With PBEsol, we obtain for scandium orthoaluminate perovskite a heat of formation of -3.4 eV/atom.
With PBEsol, we obtain for orthorhombic Tm-Ni-In-Ga compound Tm2Ni4InGa (Pmm2, No. 25) (remark: 4f levels left out) a computed bandgap of 0.0 eV.
With r2SCAN, we obtain for tetragonal samarium silver germanide SmAg2Ge2 (I4/mmm, No. 139) a heat of formation of -0.4 eV/atom.
With r²SCAN+rVV10, we obtain for monoclinic Cu3I2Cl (Cc, No. 9) a computed bandgap of 1.4 eV.
With r2SCAN, we obtain for rhombohedral ScBH (R-3m, No. 166) an atomic volume of 9 Å³/atom.
Calculations on trigonal Ni-Cu-Al compound NiCuAl3 (P3m1, No. 156) with r2SCAN yield a total magnetic moment per atom of 0.0 μB/atom.
Calculations on triclinic rubidium lithium lead chloride RbLi4Pb2Cl13 (P1, No. 1) with HSE06 yield a computed bandgap of 2.6 eV.
With PBE, we obtain for a (103)-oriented surface of tetragonal barium gold germanide BaAu2Ge2 (I4/mmm, No. 139) a surface formation energy of 0.5 J m⁻².